Simulation summary

When trigonal Br₆IrLi₂ [P-31m] is calculated with SCAN+rVV10, the total magnetic moment per atom is 0.10 μB/atom.
When the (100) surface of perovskite LuGaO3 [Pnma] (5.5 Å film) is calculated with r2SCAN, the valence band maximum below the vacuum level is 6.06 eV.
When a (100) surface slab of CaIn₂Pd₄ (around 8 Å in thickness, indices relative to the ordered structure's axes, outermost In exchanged for Tl) is calculated with HISS, the work function φ is 4.09 eV.
When a neutral La vacancy in LaRu2GeSi [I4mm] (25-atom cell) is calculated with HSE12, the density of states within about 0.4 eV of the Fermi energy is 0.298 states/eV per atom.
When the cubic MoNbW₂ (110) surface [Fm-3m] (9.0 Å thick) is calculated with r2SCAN (remark: doubtful), the density of states within about 0.2 eV of the Fermi energy is 0.654 states/eV per atom.
We ran r2SCAN+rVV10 on monoclinic Bi₃GaS₃Se₃ [Pm] and found that its theoretical band gap is 0.98 eV.
We ran vdW-DF-cx on CoNi3Cu4 [P4mm] and found that its density of states within about 0.4 eV of the Fermi energy is 0.900 states/eV per atom, its degree of spin polarisation around EF is -54.90 % and its highest spin magnetic moment among all atomic sites is 1.580 Bohr magnetons.
We ran r2SCAN on tetragonal NiRu₂Sc₃ [P4/mmm] and found that its length of lattice vector a is 3.203 Å and its cell parameter along the c axis is 9.390 Å.
When the neutral point defect V(Cs) in orthorhombic CsHg₂InTe₄ [I222] (32-atom simulation cell) is calculated with r2SCAN+D3(BJ)-ATM, the net spin magnetization integrated over the cell is 1 Bohr magnetons and the highest spin magnetic moment among all atomic sites is 0.065 Bohr magnetons.
We ran GLLB-SC on orthorhombic AsGa₃PSb [Cmc2₁] and found that its electron effective mass m* is 0.07 m₀.
When LaRh3Ga2 [P6/mmm] is calculated with PBEsol, the density of states within about 0.4 eV of the Fermi energy is 0.529 states/eV per atom.
When Nb2CoAl3 [P63/mmc] is calculated with MS-PBEl, the theoretical band gap is 0.00 eV.
We ran PBEsol on orthorhombic BrClLi₄O [Cmcm] and found that its enthalpy of formation is -1.82 eV per atom.
When tetragonal AgCuGeTe₄Zn [I-4] is calculated with PBEsol, the c33 is 67.89 GPa, the c44 is 27.29 GPa and the isotropic Poisson ratio (VRH) is 0.336.
When monoclinic HfTaTe₆Zr [Cm] is calculated with r2SCAN+rVV10, the density of states within about 0.4 eV of the Fermi energy is 0.433 states/eV per atom.
When the point defect Zn(Ga) in a sheet of BiGaSb₂Se₆ (on 1 of 4 sublattice sites) is calculated with SOGGA (remark: doubtful), the work function φ is 5.35 eV.
When monoclinic AgAsGe₂P₂ [Cc] is calculated with SevenNet-0 (machine-learned potential), the average volume per atom is 22.8 A^3/atom.
We ran rVV10 on a two-dimensional (2D) nanosheet of monoclinic CGe [P2/m] (3 layers thick) and found that its cleaving energy is 0.48 J/m2.
We ran vdW-DF-C09 on the point defect Hf(Y) in monoclinic CuSe₂Y [P2₁/c] (on 1 of 8 sublattice sites) and found that its theoretical width of the largest electronic gap close to EF is 0.793 eV and its theoretical ε(lowest unoccupied) − ε(highest occupied) is 0.000 eV.
We ran HSE06 on Ge substituting for Si in Hg4SiSe6 [Cc] (1 in 4) and found that its theoretical width of the largest electronic gap close to EF is 0.743 eV and its theoretical ε(lowest unoccupied) − ε(highest occupied) is 0.743 eV.
When P substituting for Ge (site 5 of 5) in Ge13Si [R3] (1 in 52) is calculated with r2SCAN (remark: doubtful), the substitution energy E_sub is 0.63 eV.
When a neutral B vacancy in In2BPAs2 [Imm2] (30-atom cell) is calculated with r2SCAN+SOC, the density of states within about 0.4 eV of the Fermi energy is 0.305 states/eV per atom.
When the point defect C(N) (site 1 of 8) in trigonal Mo₃N₄Ti [P3m1] (12.5% C doping) is calculated with r2SCAN, the length of lattice vector a is 2.857 Å, the cell parameter along the c axis is 22.50 Å, the mean dopant–neighbour distance over the 6 closest atoms is 2.175 Å and the volumetric strain based on volume per atom is 0.482 %.
We ran r2SCAN on the neutral point defect V(Ni) (next to 12 Ni) in cubic Ni₇Sn [Fm-3m] (32-atom simulation cell) and found that its density of states within about 0.4 eV of the Fermi energy is 0.963 states/eV per atom, its degree of spin polarisation around EF is -65.08 %, its net spin magnetization integrated over the cell is 14.48 Bohr magnetons and its highest spin magnetic moment among all atomic sites is 0.963 Bohr magnetons.
We ran r2SCAN on the monoclinic In₃S₂Se₂ (001) surface [C2/m] (13.3 Å thick) and found that its surface energy is 0.26 J/m2.
When a two-dimensional (2D) nanosheet of rhombohedral Bi₂SSe₂ [R3m] (3 layers thick) is calculated with LDA (remark: doubtful), the electron affinity χ is 6.31 eV.
We ran r2SCAN on the (11-20) surface of VZrCN [R-3m] (6.2 Å film) and found that its surface energy is 2.51 J/m2.
When the orthorhombic GeI₃In (110) surface [Cmcm] (4.1 Å thick) is calculated with r2SCAN (remark: doubtful: the cell's symmetry or starting geometry may have kept it from a lower structure), the surface energy is 0.24 J/m2.
We ran r2SCAN on tetragonal As₄GaIn₄N [I-4] and found that its average volume per atom is 24.2 A^3/atom.
When the orthorhombic BeTe₂Zn (010) surface [Pna2₁] (8.2 Å thick) is calculated with HLE17, the theoretical lowest direct bandgap is 3.279 eV.
When Bi3AsS3 [P21/m] is calculated with PET-MAD-S 1.6 (machine-learned potential), the enthalpy of formation is -0.28 eV per atom.
We ran HSE06 on a neutral C interstitial in Yb5Sn3 [I4/mcm] (32-atom cell) and found that its density of states within about 0.4 eV of the Fermi energy is 0.625 states/eV per atom.